Calculated properties

formula; method; work per unit area to separate the interface into two free surfaces [J/m^2]; minimum interfacial distance [Å]; Φ(film) − Φ(substrate) [eV]
CsCl-type HoMg(100)/cubic VN(100) interface; r²SCAN+rVV10; 2.54; 2.25; -0.651
TaN(10-10) [P-6m2]/body-centered cubic W(110) interface, fit 2; r²SCAN+rVV10; 3.63; 2.02; 0.401